DFT results

* ZnAl₂SnO₆ [No. 146], neutral O-site vacancy (site 1 of 2), 40-site supercell, all Δμ = 0 relative to the elemental phases: r2SCAN meta-GGA energy of formation 5.8 eV
* Hf₃TiAs₄ [No. 156], (112̄0) surface plane, d_slab = 3.7 Å: PBEsol+DMFT largest long-lived d-shell local moment in the paramagnetic state 0.207 μ_B, highest instantaneous on-site magnetic moment of the d electrons 1.592 μ_B, m*/m_band 1.081
* GaAl₇As₈ [No. 25]: DFT (PBEsol) volume 23 Å^3/atom
* wolframite-type NiMoO4 [P2/c], Bi substituting for Ni, 1 in 4: HLE17 (remark: not the ground state) net spin magnetic moment per cell 4.999 μ_B, maximum local spin moment 1.552 μ_B
* Sc6Al2N [Fm-3m], Pb substituting for Al, 1 in 8: r2SCAN+rVV10 energy of substitution -0.4 eV
* ThNAt [No. 129], neutral H at an interstitial site, simulation box of 24 atoms: TASK net spin magnetic moment per cell 1 μ_B, maximum local spin moment 0.279 μ_B
* SnGe8C [R3m], (11-20) surface, 5.9 Å film: r2SCAN meta-GGA E_surf 0.7 J m⁻²
* Ni₅Ga₂Sb [No. 139], (100) surface plane, d_slab = 7.5 Å: r2SCAN+rVV10 (remark: doubtful: the average over energy may be far from the value at the Fermi level itself, and can even change the other way) density of electronic states g(E) within roughly 0.2 eV on either side of the Fermi level 0.593 states/eV per atom
* 4Hb-TaSe2 [P63/mmc], Si substituting for Se (site 1 of 2), 1 in 24: PET-OMAD-S (machine-learned potential) (remark: doubtful: it includes the strain energy of another functional's geometry) energy of substitution 2.2 eV
* MgAuP [No. 156], (112̄0) surface plane, d_slab = 4.1 Å: HISS+SOC (remark: doubtful: this k-mesh is coarse for a metal) E_vac − E_CBM 4.0 eV
* PdCuTe₄ [No. 10]: HSE06 hybrid DFT density of electronic states g(E) within roughly 0.4 eV on either side of the Fermi level 0.418 states/eV per atom
* La₃Ni₂Ge₂ [No. 71]: r2SCAN meta-GGA formation enthalpy -0.7 eV/atom
* Al₂B₅N₇ [No. 5], P substituting for N (site 1 of 4), x_P = 3.57%: r2SCAN+rVV10 (remark: doubtful: the cell isn't fully relaxed) calculated largest spacing between adjacent energy levels near the Fermi level 3.416 eV, calculated energy gap between occupied and unoccupied states 3.416 eV
* AuSbS2 [P-1]: HSE06 hybrid DFT calculated Eg 1.7 eV
* BaTlSb [No. 186]: HISS+SOC calculated Eg 0.9 eV
* Sr2MnS2F2 [P-4m2], Cr substituting for Mn, 1 in 4: r2SCAN meta-GGA net spin magnetic moment per cell 1 μ_B, maximum local spin moment 4.253 μ_B